Computed values

cubic rubidium germanium bromide / DFT (PBEsol) / density 4.126 g/cm³ / mean distance to the nearest neighbour 2.940 Å / lattice constant a 5.430 Å / mean distance from the Ge site to its 6 nearest neighbours 2.715 Å
RbPdNiF5 (space group Imma) / PBE+U / lattice constant a 6.331 Å / lattice constant b 7.502 Å / lattice constant c 10.69 Å